DFT results

When an O atom (bonded to 1 In and 2 Ga; 3.58 Å from the defect) at an O vacancy (charge +2; the missing O was bonded to 2 Ga and 2 Zn; nearest metals Ga at 2.1 Å, Zn at 2.2 Å, Zn at 2.3 Å, Ga at 2.3 Å and In at 3.4 Å) in a-InGaZnO₄ obtained at a quenching rate of 3 K ps⁻¹ is calculated with HSE06 on r2SCAN geometries (remark: such values missed their lab check; a learned potential made the glass), the ¹⁷O NMR quadrupolar coupling parameter C_Q is 5.47 MHz.